Computed values

[DFT-r2SCAN] La6Ag5Ga [Immm]: colour CIELAB (L*) = 77, colour CIELAB (a*) = 1, colour CIELAB (b*) = 4, colour CIELAB (C*) = 4
[DFT-r2SCAN] monoclinic K2CuFe(CN)6 [C2/m, monoclinic]: nearest neighbours (C–N) = 1.17 Å, nearest neighbours (Fe–C) = 1.87 Å, nearest neighbours (Cu–N) = 1.98 Å, nearest neighbours (K–N) = 2.82 Å
[r²SCAN+rVV10 shifted to the HSE06 gap] monoclinic C6H4N6 [P21/c, monoclinic]: refractive index at long wavelengths = 1.94, electronic permittivity = 3.75, refractive index at 589 nm = 2.02, birefringence at long wavelengths = 0.375, birefringence at 589 nm = 0.424, Abbe number = 15
[DFT-r2SCAN] tetragonal Fe4CoPd15 intermetallic [P4/mmm, tetragonal]: resistivity times mean free path along worst axis = 14.3 ×10⁻¹⁶ Ω m², spin polarisation of current = 64 %
[DFT-r2SCAN] monoclinic CaFeAl11 intermetallic [C2/m, monoclinic]: bulk modulus = 82 GPa
[DFT-r2SCAN] monoclinic Tc(SeO3)2 [P21/c, monoclinic]: hole mass (at 18° from the normal to the bc plane) = 1.9 m_e, hole mass (along b) = 3.6 m_e, hole mass (at 18° from c) = 13 m_e
[DFT-r2SCAN] trigonal silver cadmium aluminum fluoride (AgCdAlF6) [P-31c, trigonal]: calculated band gap = 2.48 eV
[DFT-r2SCAN] W2RhPt6 [C2/m]: volume = 15.1 Å³ per atom